Computed values

amorphous HfO2 with 6.7 OH per nm², reaction C8H11O3Si* + H2O → C8H12O3Si + OH* at a full inhibitor layer of trimethoxy(phenyl)silane (bound by SiPh(OMe)3 + H* → SiC8H11O2* + CH4O; 2.5 per nm²), 1.19 nm² cell, gas at 10 Pa; transition-state theory on optB88-vdW//r2SCAN+rVV10 (remark: r2SCAN+rVV10 missed its lab check on layers' densities and losses; a higher saddle may lie on the way; an unconfirmed saddle; one patch of a glass that a learned potential made; the loss may only thin the layer; with estimated vibrations); log10 of the net rate per site in s⁻¹, ignoring competing reactions (150 °C) -4.7; log10 of the net rate per site in s⁻¹, ignoring competing reactions (250 °C) -3.6; log10 of the net rate per site in s⁻¹, ignoring competing reactions (350 °C) -2.9; log10 of the net rate per site in s⁻¹, ignoring competing reactions (450 °C) -2.3